The etch step *Ta + *Br → TaBr(g) (the Ta is an adatom, and takes Br from the terrace) on Ta(110) with a terrace Br density of 0.8 per nm² (1.23 nm² cell) was studied in r2SCAN+rVV10, where its Ta-Br distance at the transition state (a bond that the reaction forms) equals 3.09 Å, its Ta-Br distance at the transition state (a bond that the reaction breaks, shortest of 3) equals 3.19 Å, its Ta-Br distance at the transition state (a bond that the reaction breaks, longest of 3) equals 5.43 Å and its lower bound on the transition state's imaginary frequency equals 41 cm-1.

Within RPBE//rev-vdW-DF2, the reaction Hf(NH3)Cp2Cl2* → Hf(NH2)Cp2Cl2* + H* on Hf/N-terminated HfN(100) (remark: this method puts whole depositions too far uphill; an adsorbate's ring lies on the surface, and has nearly left its metal) is found to have a reaction energy (each species adsorbed separately) of -1.62 eV.

The reaction O-TiBr3* + H2O → O-TiBr2(OH)* + HBr (co-reactant's ligand exchange; following O-H* + TiBr4 → O-TiBr3* + HBr; the grafted Ti is bonded to one O of the surface) on α-cristobalite SiO<sub>2</sub>(101) with a single-silanol density of 4.9 nm⁻² (1.63 nm² cell) was studied in r2SCAN+rVV10, where its highest occupied level of the slab (before the step, relative to vacuum) equals -7.87 eV, its lowest unoccupied level of the slab (before the step, relative to vacuum) equals -4.33 eV and its change in the cell's outward dipole (at the transition state, from the surface before the step) equals -0.44 e Å.

the reaction Ni(C2H5)Cl* → NiCl* + C2H5* on Al-terminated Ni2Al3(10-11) was studied in rev-vdW-DF2 (remark: this method missed its lab check), where its activation barrier from the adsorbed reactant equals 0.53 eV.

Within DFT-r2SCAN, heavily beryllium-doped 3C-SiC (F-43m, doping concentration 1.5×10²¹ cm⁻³, 3.12% C-site substitution) (periodic array of neutral dopants, at the undoped r2SCAN lattice, site symmetry -42m) (remark: not checked against measurements; another form is close in energy, and other methods may prefer it) is found to have a mean nearest-neighbor distance of Be of 2.035 Å, a displacement of Be from the lattice site of 0.00 Å, a magnetic moment per dopant of 2 μB, a mean nearest-neighbor distance of the replaced atom in the undoped host of 1.887 Å, a mean linear lattice strain if the cell were freed of 0.467 % and a linear lattice strain per dopant density of 3.09 Å³.

Within DFT-r2SCAN, a Ga atom (bonded to 5 O; 3.70 Å from the defect) at interstitial H (charge +1; as a hydroxyl; nearest metals Zn at 2.3 Å, Zn at 2.4 Å, Zn at 2.4 Å, Zn at 2.6 Å and Ga at 3.6 Å) in amorphous Ga-Zn oxide (Ga:Zn = 1:1) (remark: not checked against measurements; a learned potential made the glass; without the cell's charged background, about 0.2 eV higher per unit of positive charge; with the core hole its sign may differ) is found to have an initial-state Ga 1s binding-energy shift (relative to its element's mean in the defect-free film) of -0.07 eV and an initial-state Ga 1s binding-energy shift (relative to the same atom without the defect) of -0.09 eV.

A nearest-neighbor Zn<sub>Al</sub>–F<sub>O</sub> pair in alpha-aluminum oxide (R-3c) (charge -1, spin 1/2, about C1 symmetry, nucleus: Al with 5 O at 1.83 to 2.00 Å, 3.27 Å from the atom with the most spin) was studied in DFT-HSE06 (remark: this charge is never the stable one; the isotropic part lacks core polarization), where its isotropic ²⁷Al hyperfine coupling a equals 400 MHz and its axial ²⁷Al hyperfine coupling b (A∥ = a + 2b) equals 17.1 MHz.

A Ga atom (bonded to 4 O; 3.82 Å from the defect) at interstitial H (charge -1; as a hydroxyl; nearest metals Ga at 2.5 Å, Ga at 2.5 Å, Ga at 2.6 Å, Ga at 3.0 Å and Ga at 3.1 Å) in amorphous oxide of Ga and Zn in the atomic ratio 2:1 was studied in LAK on r2SCAN geometries (remark: such values missed their lab check; a learned potential made the glass; metals trap two of the electrons; includes a lasting rearrangement of the glass), where its quadrupole coupling C_Q of ⁷¹Ga equals 19.5 MHz.

Within r2SCAN molecular dynamics, a lattice Te atom given an initial recoil energy in antimony(III) telluride (tetradymite structure, bonded to 6 Sb, 140-atom cell at 0 K, at r2SCAN+rVV10's lattice, kicked along [0.61 -1 0.39 -0.08], 37° from pointing at a bonded neighbour, on a line that passes 1.6 Å from the Te atom 4.0 Å ahead, one trajectory after a recoil of 20.6 eV) is found to have a potential energy over the perfect crystal's (at 78.21 fs) of 9.27 eV, a potential energy over the perfect crystal's (at 117.59 fs) of 10.48 eV, a potential energy over the perfect crystal's (at 179.64 fs) of 13.41 eV, a potential energy over the perfect crystal's (at 262.14 fs) of 15.09 eV, a potential energy over the perfect crystal's (at 397.14 fs) of 14.71 eV and a potential energy over the perfect crystal's (at 592.14 fs) of 12.36 eV.

Within LAK on r2SCAN geometries, an O atom (bonded to 1 In and 3 Zn; 3.22 Å from the defect) at an O vacancy holding one H (charge -1; as H on metal; the missing O was bonded to 2 In, 1 Ga and 1 Zn; nearest metals Zn at 1.9 Å, In at 2.3 Å, In at 2.3 Å, Ga at 2.5 Å and In at 3.4 Å) in a-In–Ga–Zn–O with cation ratio In:Ga:Zn = 1:2:1 (remark: such values missed their lab check; a learned potential made the glass; it may ionize in a larger cell; metals trap two of the electrons, and in HSE06 such forms are almost never as stable as charge +1) is found to have a quadrupole coupling C_Q of ¹⁷O of 1.99 MHz.

Within B2GP-PLYP-D3(BJ)//ωB97X-D3(BJ), gas-phase electron-impact loss of the Me-amd ligand as a rearranged cation from TiCl<sub>3</sub>(Me-amd), leaving neutral TiCl<sub>3</sub> with 2 e⁻ in the final state (Me-amd: N,N'-dimethylacetamidinato) (remark: not checked against measurements) is found to have a thermochemical threshold energy at 0 K of 12.02 eV.

A nearest-neighbor V<sub>Ge</sub>–P<sub>Si</sub> pair in zinc-blende SiGe (an ordered alloy, net spin 1 μB at charge 0 and 0 μB at charge -1) was studied in DFT-HSE06 (remark: the same atoms are lower as another defect; such values missed their lab check), where its emission width at 0 K (electron capture at charge 0) equals 0.07 eV and its emission width at 0 K (hole capture at charge -1) equals 0.04 eV.